| Formula | Symmetry | Functional | Result |
|---|---|---|---|
| IrP4Rh3Y2 | P-4m2 | r2SCAN meta-GGA | free-carrier plasma energy without interband screening 3.60 eV; smallest eigenvalue of the unscreened plasma frequency tensor 2.75 eV; lowest volume plasmon energy E_p 19.76 eV; total solar absorptance of an opaque surface 49 %; visible light transmittance of a 10 nm film 29 %; width of the hyperbolic region 0.00 eV |
| Ga8PtZr2 | P4/mmm | r2SCAN meta-GGA | free-carrier plasma energy without interband screening 4.96 eV; smallest eigenvalue of the unscreened plasma frequency tensor 3.48 eV; lowest volume plasmon energy E_p 14.90 eV; −ε′/ε″ (633 nm) 0.16; total solar absorptance of an opaque surface 34 %; visible light transmittance of a 10 nm film 22 % |
| Pd8Sn2Te | I4/mmm | r2SCAN meta-GGA | free-carrier plasma energy without interband screening 4.55 eV; smallest eigenvalue of the unscreened plasma frequency tensor 4.25 eV; −ε′/ε″ (633 nm) 0.53; total solar absorptance of an opaque surface 36 %; visible light transmittance of a 10 nm film 28 %; width of the hyperbolic region 0.00 eV |
| Hf4AlGe | P4/mcc | r2SCAN meta-GGA | free-carrier plasma energy without interband screening 3.43 eV; smallest eigenvalue of the unscreened plasma frequency tensor 2.90 eV; lowest volume plasmon energy E_p 16.90 eV; total solar absorptance of an opaque surface 47 %; visible light transmittance of a 10 nm film 28 %; width of the hyperbolic region 0.00 eV |
| PdRu2Sc3Sn3 | P-62m | r2SCAN meta-GGA | free-carrier plasma energy without interband screening 3.62 eV; smallest eigenvalue of the unscreened plasma frequency tensor 2.73 eV; lowest volume plasmon energy E_p 16.26 eV; total solar absorptance of an opaque surface 48 %; visible light transmittance of a 10 nm film 25 %; width of the hyperbolic region 0.00 eV |
| Nb4Ta3Ti | P4/mmm | r2SCAN meta-GGA | free-carrier plasma energy without interband screening 7.42 eV; lowest volume plasmon energy E_p 13.67 eV; −ε′/ε″ (633 nm) 0.32; total solar absorptance of an opaque surface 32 %; visible light transmittance of a 10 nm film 32 %; width of the hyperbolic region 0.00 eV |
| body-centered cubic Zr | - | r2SCAN meta-GGA | free-carrier plasma energy without interband screening 6.45 eV; lowest volume plasmon energy E_p 8.78 eV; −ε′/ε″ (633 nm) 0.65; total solar absorptance of an opaque surface 31 %; visible light transmittance of a 10 nm film 42 %; average interband ε₂ between 800 and 2500 nm 36 |
| AlLiNbOs | F-43m | r2SCAN meta-GGA | free-carrier plasma energy without interband screening 4.82 eV; lowest volume plasmon energy E_p 19.56 eV; total solar absorptance of an opaque surface 49 %; visible light transmittance of a 10 nm film 24 %; average interband ε₂ between 800 and 2500 nm 15 |
| ordered Hf0.5Ti0.5Cr2 | F-43m | r2SCAN meta-GGA | free-carrier plasma energy without interband screening 4.08 eV; lowest volume plasmon energy E_p 10.16 eV; −ε′/ε″ (633 nm) 0.20; total solar absorptance of an opaque surface 36 %; visible light transmittance of a 10 nm film 11 %; average interband ε₂ between 800 and 2500 nm 44 |
| TbCuAl | P-62m | r2SCAN meta-GGA | free-carrier plasma energy without interband screening 3.59 eV; smallest eigenvalue of the unscreened plasma frequency tensor 3.20 eV; lowest volume plasmon energy E_p 14.36 eV; total solar absorptance of an opaque surface 43 %; visible light transmittance of a 10 nm film 24 %; width of the hyperbolic region 0.00 eV |
| AuIn8Mg2 | P4/mmm | r2SCAN meta-GGA | free-carrier plasma energy without interband screening 7.56 eV; smallest eigenvalue of the unscreened plasma frequency tensor 7.16 eV; lowest volume plasmon energy E_p 11.06 eV; −ε′/ε″ (633 nm) 2.0; total solar absorptance of an opaque surface 13 %; visible light transmittance of a 10 nm film 14 % |
| Mg4Ir | I4/m | r2SCAN meta-GGA | free-carrier plasma energy without interband screening 4.88 eV; smallest eigenvalue of the unscreened plasma frequency tensor 4.70 eV; lowest volume plasmon energy E_p 14.18 eV; total solar absorptance of an opaque surface 40 %; visible light transmittance of a 10 nm film 23 %; width of the hyperbolic region 0.00 eV |
| CsCl-type IrLu | - | r2SCAN meta-GGA | free-carrier plasma energy without interband screening 4.24 eV; lowest volume plasmon energy E_p 12.21 eV; −ε′/ε″ (633 nm) 1.1; total solar absorptance of an opaque surface 34 %; visible light transmittance of a 10 nm film 46 %; average interband ε₂ between 800 and 2500 nm 57 |
| Zr2Tc | Cmcm | r2SCAN meta-GGA | free-carrier plasma energy without interband screening 4.72 eV; smallest eigenvalue of the unscreened plasma frequency tensor 3.72 eV; lowest volume plasmon energy E_p 10.94 eV; total solar absorptance of an opaque surface 42 %; visible light transmittance of a 10 nm film 18 %; width of the hyperbolic region 0.00 eV |
| BRh3 | Imm2 | r2SCAN meta-GGA | free-carrier plasma energy without interband screening 5.24 eV; smallest eigenvalue of the unscreened plasma frequency tensor 4.18 eV; lowest volume plasmon energy E_p 12.88 eV; −ε′/ε″ (633 nm) 0.45; total solar absorptance of an opaque surface 27 %; visible light transmittance of a 10 nm film 16 % |
| Rh2SbY | P21/m | r2SCAN meta-GGA | free-carrier plasma energy without interband screening 4.01 eV; smallest eigenvalue of the unscreened plasma frequency tensor 2.64 eV; lowest volume plasmon energy E_p 13.11 eV; total solar absorptance of an opaque surface 48 %; visible light transmittance of a 10 nm film 29 %; width of the hyperbolic region 0.00 eV |